DFT results

We ran r2SCAN+U on MnMoCl4 (P422, no. 89) and found that its calculated Eg is 3.1 eV.
When RbAlSe2 (I-42d, no. 122) is calculated with r2SCAN+rVV10, the cell volume per atom is 29 Å^3/atom.
When CaNi3P6 (Pmma, no. 51) is calculated with r2SCAN, the magnetic moment is 0.0 μ_B/atom.
When KPdCrF6 (Pmmm) is calculated with r2SCAN+U, the maximum magnetic moment on an individual atom is 2.45 μB, the saturation magnetization is 0.00 T and the energy of the lowest non-ferromagnetic order relative to the ferromagnetic state is -83 meV per magnetic atom.
We ran r2SCAN on KCr2H6 (I41/amd, no. 141) and found that its calculated Eg is 0.0 eV.
When La2NiCu3 (Pmm2) is calculated with r2SCAN, the mass density is 7.22 g/cc, the decomposition energy (negative if stable) is 7 meV per atom, the crystal binding energy relative to isolated atoms is 4.24 eV per atom and the density of states at the Fermi level is 0.73 per eV per atom.
When Tl3CrCl5 (I4/mcm, no. 140) is calculated with PBE, the mass density is 5.05 g/cc, the decomposition energy (negative if stable) is 101 meV per atom and the crystal binding energy relative to isolated atoms is 2.87 eV per atom.
When Cr3F8 (P-1) is calculated with r2SCAN+U, the mass density is 3.57 g/cc and the decomposition energy (negative if stable) is 20 meV per atom.